DFT results

Q: What does DFT (r2SCAN) give for Zr$_{2}$Ni$_{3}$Ga$_{5}$ in Cmc2$_{1}$, No. 36?
A: The shear elastic modulus is 65 GPa and the elastic modulus is 168 GPa.

Task: estimate the r2SCAN+U result for Ba$_{16}$PrSc$_{7}$Mo$_{8}$O$_{48}$ in Fmmm, No. 69.
Answer: V/N 14.1 Å3/atom

Task: estimate the r2SCANh result for LuBi$_{3}$Nb$_{12}$O$_{36}$ in Cm, No. 8.
Answer: V/N 12.6 Å3/atom

Task: estimate the r2SCAN+rVV10 result for a neutral Sb-site vacancy in ordered Sb$_{2}$Se$_{0.75}$S$_{2.25}$ in P$\bar{1}$, No. 2 (Sb-rich).
Answer: formation energy E$_{f}$ 2.22 eV

Q: What does DFT (r2SCAN) give for a neutral Pt-site vacancy in Li$_{6}$Pt$_{2}$Sn in R$\bar{3}$m, No. 166?
A: The change in total cell magnetization due to one vacancy is 0.00 μ_B.

Q: What does r2SCAN+rVV10 give for CrSeI in Pmmn, No. 59?
A: The bulk modulus is 28 GPa.

Q: What does hybrid DFT (HSE06) give for Ca$_{2}$AlNbO$_{6}$ in P2$_{1}$/c, No. 14?
A: The calculated smallest direct band-gap energy E$_{g}$,dir is 5.17 eV.

Task: estimate the r2SCAN+rVV10 result for ilmenite-type magnesium metastannate.
Answer: V/N 11.2 Å3/atom